We ran r2SCAN on Mg2CuAgSb2 in P-4m2 and found that its ρ is 6.014 g/cm^3, its average nearest-neighbor distance is 2.715 angstrom, its mean separation ⟨d⟩ between silver and its 8 closest neighbors is 2.798 angstrom and its mean separation ⟨d⟩ between copper and its 8 closest neighbors is 2.703 angstrom.